First-principles data

According to HSE06+D3(BJ)//r2SCAN+rVV10, a 2-atom Ta cluster on a free monolayer of MoS2, with one top S in 16 missing (lowest form found, unreacted with the surface) (remark: the same calculation in r2SCAN+rVV10 missed its lab check; rests on an intact structure that is metastable against reacting with the surface; the flat form isn't level) has a binding energy per atom against free atoms (positive if bound) of 5.96 eV.